Compound & System & Theory & m(H) within the atomic spheres at t = 2.03 fs [μ_B] & m(H) within the atomic spheres at t = 4.65 fs [μ_B] & m(H) within the atomic spheres at t = 8.53 fs [μ_B] & m(H) within the atomic spheres at t = 13.98 fs [μ_B] \\
\hline
H-capped Si(110) (one H per top Si) after extra H uptake of 6.4 per nm² & recoil ejection of H from the surface, single trajectory, topmost H bonded to 1 surface Si atom and given 4.058 eV of kinetic energy along the outward normal, 1.25 nm² supercell, T = 0 K & r2SCAN molecular dynamics & 0.00 & 0.00 & 0.32 & 0.36 \\